Computed values

Crystal  Symmetry  Case  Theory  Result
C1 Hf1 Si1 Ti1  Pmn2<sub>1</sub>  (001) in-plane biaxial strain of +2.4%, no out-of-plane cell relaxation  GGA-PBEsol  mean nearest-neighbour distance 2.258 Å; minimum distance from Ti to its nearest neighbors 2.121 Å; first-shell Ti bond distance (max.) 2.703 Å
ordered NiGe<sub>0.25</sub>Si<sub>0.75</sub>  Pm  applied [001]–[100] shear of +2.25%  GGA-PBE  mean nearest-neighbour distance 2.304 Å; minimum distance from Si to its nearest neighbors 2.274 Å; first-shell Si bond distance (max.) 2.762 Å